hydroxylated α-cristobalite SiO₂(101) (single silanols, 4.9 OH/nm²), C atom (in a molecule with no bond to the surface; bonded to 2 H, O and C; one of 2 alike) of intact adsorbed ethylene glycol, coverage 0.61 per nm² by r2SCAN+rVV10 -> shortest C–H bond 1.09 angstrom, maximum bond distance r_max(C–H) 1.10 angstrom, carbon–oxygen bond length 1.43 angstrom, bond distance R(C–C) 1.52 angstrom, vertical distance above the highest heavy atom of the adsorbate-free surface 2.1 angstrom